1. La₂Rh₂Ag (P2/m), -2.4% biaxial strain in the (001) plane: BEEF-vdW density of states within about 0.2 eV of the Fermi level 0.567 states/eV per atom
2. CuSn₂Sb (R3̄m), on the lattice of AuSn2Sb: WC density of states within about 0.2 eV of the Fermi level 0.525 states/eV per atom, mean Fermi velocity 8.659 10⁵ m/s
3. D022-MgAl₃: r2SCAN+rVV10 density of states within about 0.2 eV of the Fermi level 0.356 states/eV per atom, mean Fermi velocity 12.82 10⁵ m/s
4. MgY2ScC (P4/mmm): DFT (LDA) density of states within about 0.2 eV of the Fermi level 1.022 states/eV per atom